Calculated properties

According to HSE06, orthorhombic Hg₅Te₆Zn (I222, #23) (remark: doubtful: it includes the strain energy of another functional's geometry) has a mixing energy relative to ZnTe and HgTe in the P6422 structure of 3.628 meV/atom.